Calculated properties

With r2SCAN+rVV10, we obtain for Ag2GeHgS2Te2 in C2 a shortest Ge–S distance of 2.24 Å, a shortest Ag–S distance of 2.49 Å, a shortest Ge–Te distance of 2.61 Å and a shortest Hg–S distance of 2.69 Å.

With r2SCAN+rVV10, we obtain for Pb2Ti3O8 in C2/m a shortest Ti–O distance of 1.92 Å and a shortest Pb–O distance of 2.30 Å.

With r²SCAN, we obtain for Sr2MgWO6 in I4/m a shortest W–O distance of 1.92 Å, a shortest Mg–O distance of 2.06 Å and a shortest Sr–O distance of 2.61 Å.

With r²SCAN, we obtain for CaH4Rb2 in I4/mmm a shortest Ca–H distance of 2.24 Å and a shortest Rb–H distance of 2.91 Å.